First-principles data

[r2SCAN+rVV10] Cl-exchanged OH,H-co-terminated Ge(100)-(2×1) (one OH and one H per dimer, every OH on the same side of the row) with 3.1 OH per nm² converted to Cl, 1.28 nm² slab cell (remark: this method missed its lab check on level shifts): highest occupied level of the slab's upper half (relative to vacuum) = -5.94 eV, lowest unoccupied level of the slab's upper half (relative to vacuum) = -4.54 eV
[HSE06//r2SCAN+rVV10] NH2-functionalized reconstructed α-cristobalite SiO2(101) after adsorbing 3.7 HF per square nanometre, 1.63 nm² slab cell (remark: the surface is metastable, as it has a lower form): highest occupied level of the slab's upper half (relative to vacuum) = -6.51 eV, lowest unoccupied level of the slab's upper half (relative to vacuum) = -0.69 eV
[r2SCAN+rVV10] GaN(0001), with three F for every four top Ga atoms, 1.05 nm² cell (remark: the polar slab has an unscreened field): highest occupied level of the slab's upper half (relative to vacuum) = -8.38 eV, lowest unoccupied level of the slab's upper half (relative to vacuum) = -5.87 eV